Computed values

| Formula | Theory | MW [V] | log10 of the retention time in seconds | log10 of the erase time in seconds |
|---|---|---|---|---|
| fourfold vacancy beside Si and Zr in HfO2, 3.5 nm on 3.2 nm of SiO2 | VASP (PBEsol, Makov-Payne) | 4.18 | 7.74 | -0.447 |